Simulation summary

r2SCAN+rVV10 gives palladium lead selenide (Pd3Pb2Se2) (space group R-3m, rhombohedral) a formation energy per atom of -0.46 eV per atom.
PBEsol predicts that lithium radium chloride (LiRaCl3) (space group R-3c, rhombohedral) has a formation energy per atom of -2.29 eV per atom.
r2SCAN gives Pd6Si2P (space group P-62m, hexagonal) a formation energy per atom of -0.61 eV per atom.
r2SCAN predicts that sodium lanthanum oxide (NaLaO2) (space group P4/nmm, tetragonal) has a formation energy per atom of -2.77 eV per atom.